formula & space group & method & ΔH$_{f}$ [eV atom⁻¹] \\
\hline
LuRhH$_{6}$ & R-3m, No. 166 & SG4 & -0.4 \\